Simulation summary

When CrFe5 (space group C2/m) is calculated with r2SCAN meta-GGA, the net moment is 1.74 μB per atom.

We ran r2SCAN meta-GGA on BaIrSnGe2 (space group I4mm) and found that its absorption of a small sphere in water (400 to 700 nm) is 19 μm²/μm³ and its absorption of a small sphere in water (700 to 1350 nm) is 4.9 μm²/μm³.

When Zn2Pt4TiMg (space group P4/mmm, #123) is calculated with r2SCAN meta-GGA, the states at the Fermi level per eV per atom of its element (Ti 3d) is 0.92, the states at the Fermi level per eV per atom of its element (Pt 5d) is 0.19 and the states at the Fermi level per eV per atom of its element (Zn 3d) is 0.005.

We ran r2SCAN meta-GGA on Al6Ag6Ca (space group Immm, #71) and found that its states at the Fermi level is 0.23 per eV per atom.